Computed values

At the r2SCAN on HSE06 geometries level, the complex formed by a C substitutional on O and a W substitutional on Hf in m-hafnium oxide (charge -1, spin 1/2, on the O site with 4 Hf at a mean 2.20 Å, about C1 symmetry, nucleus: Hf with 6 O at 2.04 to 2.27 Å and 1 C at 2.26 Å, 3.24 Å from the atom with the most spin) shows a ∫(ρ↑ − ρ↓) dV over the atom's Voronoi cell of -0.007 electrons.
According to PBEsol on HSE06 geometries, Ir in an interstitial position in gallium arsenide (charge +2, spin 1/2, about Cs symmetry, nucleus: Ir with 4 As at 2.42 to 2.46 Å and 1 Ga at 2.43 Å, part of the defect and with the most spin) has a ∫(ρ↑ − ρ↓) dV over the atom's Voronoi cell of 0.366 electrons.
At the r2SCAN on HSE06 geometries level, a Sc substitutional on Hf in hafnon (hafnium silicate) (charge +1, spin 1, about C1 symmetry, nucleus: Sc with 8 O at 2.05 to 2.77 Å, part of the defect, 2.29 Å from the atom with the most spin) (remark: a lower, rearranged state exists) shows a ∫(ρ↑ − ρ↓) dV over the atom's Voronoi cell of -0.009 electrons.
According to DD-PBE0 on HSE06 geometries, a Hg substitutional on Si in 4H-silicon carbide (4H polytype, charge -1, spin 1/2, on the hexagonal site of Si, about C1 symmetry, nucleus: Hg with 4 C at 2.15 to 2.22 Å, part of the defect, 2.22 Å from the atom with the most spin) has a ∫(ρ↑ − ρ↓) dV over the atom's Voronoi cell of 0.110 electrons.
At the DD-PBE0 on HSE06 geometries level, N on O's site next to interstitial Cu in α-Al2O3 (R-3c) (charge +3, spin 3/2, about C1 symmetry, nucleus: Cu with 5 O at 1.91 to 1.98 Å, 1 N at 1.93 Å and 1 Al at 2.28 Å, part of the defect, 1.93 Å from the atom with the most spin) shows a ∫(ρ↑ − ρ↓) dV over the atom's Voronoi cell of 0.977 electrons.
According to HSE06, Mo in an interstitial position in gallium nitride (charge +2, spin 1, about Cs symmetry, nucleus: Mo with 6 N at 2.08 to 2.43 Å and 5 Ga at 2.31 to 2.69 Å, part of the defect and with the most spin) has a ∫(ρ↑ − ρ↓) dV over the atom's Voronoi cell of 1.470 electrons, a site-projected net spin of s character (PAW sphere) of 0.005 electrons, a l = 1 component of the spin population in the atom's PAW sphere of -0.001 electrons, an atomic d spin population ρd (PAW sphere) of 1.279 electrons and a f component of the site's PAW-sphere spin magnetisation of 0.001 electrons.
At the r2SCAN on HSE06 geometries level, the complex formed by an Y substitutional on Zr and H in an interstitial position in zircon-type ZrSiO4 (charge -1, spin 1/2, about C1 symmetry, nucleus: Y with 8 O at 2.22 to 2.50 Å, part of the defect, 3.74 Å from the atom with the most spin) (remark: this charge is never the stable one) shows a ∫(ρ↑ − ρ↓) dV over the atom's Voronoi cell of 0.001 electrons.
According to r2SCAN on HSE06 geometries, an Au substitutional on Mg in magnesium oxide (charge +1, spin 1, about Oh symmetry, nucleus: Au with 6 O at 2.17 Å, part of the defect and with the most spin) has a ∫(ρ↑ − ρ↓) dV over the atom's Voronoi cell of 0.889 electrons.